{"formula": "W3CrMo2N6", "sg": "R3, rhombohedral", "xc": "DFT (PBE)", "remark": "doubtful: it includes the strain energy of another functional's geometry", "mixing enthalpy with respect to R3 WMoN2 and R3 WCrN2 [meV/atom]": 5.144}